Calculated properties

CH3OH adsorbed on Ru(10-15) precovered with 1.2 chd per nm², 1.69 nm² cell, chd: 1,3-cyclohexadiene by RPBE//rev-vdW-DF2 (remark: the same calculation in rev-vdW-DF2 missed its lab check on clean surfaces) => adsorption energy ΔE_ads (exothermic negative) -0.14 eV
ordered Ga0.75Al0.25P (space group P-43m, #215), nickel at the gallium position (NiGa), atomically ordered alloy by r2SCAN => nearest-neighbour Ni–P distance, charge state 0 2.26 Å, off-center distance of the Ni dopant, charge state 0 0.01 Å, nearest-neighbour Ni–P distance, charge state -1 2.24 Å, off-center distance of the Ni dopant, charge state -1 0.13 Å, nearest-neighbour Ni–P distance, charge state -2 2.22 Å, off-center distance of the Ni dopant, charge state -2 0.02 Å
silicon, sulfur–gallium defect pair (SSi–GaSi), spin-polarized, total moment 0 μB at charge state +1 and 1 μB at charge state 0 by DD-r²SCAN (remark: such barriers missed their lab check, and real ones can be far lower) => Marcus-theory energy barrier to electron capture, initial charge +1 0.24 eV
β-Si3N4 (0001) facet functionalized with NH2 at 6.0/nm² and NH at 6.0/nm², C atom (in a molecule with no bond to the surface; bonded to 3 H and C; one of 8 alike) of intact adsorbed Hf(NEt2)4, adsorbate coverage of 0.67 per nm² by HSE06 ΔSCF on r²SCAN+rVV10 geometries (remark: not checked against measurements) => core-level C 1s binding-energy shift (relative to C bonded to 3 H and C in gaseous Hf(NEt2)4) -0.82 eV